* CuAg$_{3}$Zn$_{2}$Si$_{2}$S$_{8}$ (P1, #1): B1WC calculated smallest direct gap 2.427 eV